With DFT (PBEsol), we obtain for a Mg2Zn3STe4(11-20) slab [R3m] (6.4 Å slab) an electron affinity of 3.55 eV.